Computed values

Formula; Space group; System; Functional; Remark; Result; expt.
cubic AlAgAuY; F4̄3m, No. 216; neutral yttrium-on-gold antisite (Y_Au), 32-atom supercell, referenced to the pure elements; GGA-PBEsol; -; defect formation energy 2.02 eV; -
kesterite-type CZTS; -; phosphorus incorporated on the zinc sublattice (P_Zn), on 1 of 4 sublattice sites; MACE-MPA-0+D3(BJ) (machine-learned potential); -; substitution energy E_sub 2.89 eV; -
orthorhombic Sn₄Cu₄Pd₃Ni₅; Pmmm, No. 47; -; MACE-MPA-0 (machine-learned potential); -; "v_t (polycrystal) 2.305 km s⁻¹; Debye characteristic temperature from elastic data 317.2 K"; -
face-centered cubic platinum; -; (3 1 1) facet, 9.5 Å thick; r²SCAN; -; surface energy per unit area 2.01 J/m2; Pt (Fm-3m): mean surface energy = 2.28 J/m² (at the melting point)
rhombohedral Y₈PTe₄Se₃; R3̄m, No. 166; neutral tellurium-on-yttrium antisite (Te_Y) (next to 3 Se and 3 Te), 32-atom supercell, referenced to the pure elements; PET-MAD-S 1.6 (machine-learned potential); -; defect formation energy 2.00 eV; -
Ge5Si4C; Cm; neutral Si vacancy (site 3 of 4), 30-atom cell; r²SCAN; -; "average outward displacement of the defect's nearest neighbors 0.448 Å; maximum displacement of a host atom from its unrelaxed position 0.777 Å"; -
monoclinic HgAg₂GeTe₂S₂; C2, No. 5; -; GGA-PBEsol; -; alloy formation enthalpy from the I4̄ parent compounds Ag₂HgGeTe₄ and Ag₂HgGeS₄ 28.54 meV atom⁻¹; -
orthorhombic BiInSn₄Ni₆; Amm2, No. 38; -; r²SCAN; doubtful; alloy formation enthalpy from the Cmcm parent compounds Ni₃Sn₂In and Ni₃Sn₂Bi -2.961 meV atom⁻¹; -
tetragonal Pd₄Rh₂La₂B; P4/mmm, No. 123; neutral missing rhodium atom (v_Rh), 36-atom supercell, referenced to the pure elements; HSE; doubtful: it includes the strain energy of another functional's geometry; defect formation energy 2.08 eV; -
monoclinic beryllium diphosphide (BeP₂); C2/c, No. 15; aluminum incorporated on the phosphorus sublattice (Al_P) (site 1 of 5), on 1 of 16 sublattice sites; vdW-DF2; -; calculated energy separation between the highest filled and lowest empty states 0.000 eV; -
monoclinic NiFeSe₄; P2₁/c, No. 14; (0 0 1) facet, 11.5 Å thick; DFT-LDA; doubtful; workfunction 4.83 eV; -
langasite-type Mn₃Pb₃P₂TeO₁₄; -; neutral missing lead atom (v_Pb), 46-atom supercell, referenced to the pure elements; r2SCAN+rVV10; "not the ground state; doubtful: it includes the strain energy of another functional's geometry"; defect formation energy 2.86 eV; -